Simulation summary

Formula	Symmetry	Case	Theory	Substitutional energy [eV]
trigonal SbTeBr	P3m1	S at the Te position (STe), 1 of 9 replaced	DFT-LDA	-0.08